When Bi2MoO6 (space group I-42m) is calculated with DFT-r2SCAN, the distance to the next valence band is 0.02 eV.

When Cs2RbBi2Br9 (space group P321) is calculated with r2SCAN+SOC, the valence spin splitting is 21 meV, the conduction spin splitting is 7 meV and the conduction spin splitting coefficient α is 0.19 eV Å.

We ran DFT-r2SCAN on MgAg5In2 (space group I4/mmm) and found that its quadrupole coupling size (In) is 86.3 MHz and its highest NQR line (In) is 13.7 MHz.

When Cr3PtB3 (space group Cmcm) is calculated with DFT-r2SCAN, the states at the Fermi level is 0.32 per eV per atom.

We ran DFT-r2SCAN on MgCuAs (space group Pnma) and found that its mean Bader basin volume (Mg) is 6.1 Å³, its mean Bader basin volume (Cu) is 14.1 Å³ and its mean Bader basin volume (As) is 28.7 Å³.

When Fr2AuBr (space group R-3m) is calculated with r2SCAN+rVV10, the electrons per atom (filled shells, Au 5d) is 10, the band centre from the valence band top (filled shells, Au 5d) is -1.20 eV, the electrons per atom (filled shells, Br 4p) is 5.8 and the band centre from the valence band top (filled shells, Br 4p) is -1.45 eV.

When L21 Ni2TiGa is calculated with DFT-r2SCAN, the states at the Fermi level per eV per atom of its element (Ni 3d) is 0.81, the states at the Fermi level per eV per atom of its element (Ti 3d) is 1.17, the states at the Fermi level per eV per atom of its element (Ga 4s) is 0.026 and the states at the Fermi level per eV per atom of its element (Ga 4p) is 0.35.

When Sc6CP2S3 (space group C2/m) is calculated with DFT-r2SCAN, the reflectance (450 nm) is 34 %, the reflectance (550 nm) is 33 %, the reflectance (633 nm) is 26 % and the reflectance (650 nm) is 25 %.

When alpha-Tb2S3 is calculated with DFT-r2SCAN, the elastic constant (C11) is 116 GPa, the elastic constant (C12) is 59.0 GPa, the elastic constant (C13) is 68.9 GPa, the elastic constant (C22) is 168 GPa, the elastic constant (C23) is 55.8 GPa and the elastic constant (C33) is 131 GPa.

When LiTl2CoF6 (space group Immm) is calculated with r2SCAN+U, the electrons per atom (filled shells, Tl 6s) is 1.9, the band centre from the valence band top (filled shells, Tl 6s) is -1.85 eV, the electrons per atom (filled shells, Tl 6p) is 0.5, the band centre from the valence band top (filled shells, Tl 6p) is -3.60 eV, the electrons per atom (filled shells, Co 3d) is 6.6 and the band centre from the valence band top (filled shells, Co 3d) is -5.55 eV.

When Mg6Ir2Zn (space group P42/mnm) is calculated with DFT-r2SCAN, the electrons per atom (filled shells, Ir 5d) is 8.8, the band centre from the Fermi level (filled shells, Ir 5d) is -2.29 eV, the electrons per atom (filled shells, Zn 3d) is 10 and the band centre from the Fermi level (filled shells, Zn 3d) is -7.92 eV.

We ran DFT-r2SCAN on Ca2Ni6P3 (space group P-62m) and found that its mean Bader basin volume (Ca) is 11.8 Å³, its mean Bader basin volume (Ni) is 13.0 Å³ and its mean Bader basin volume (P) is 17.5 Å³.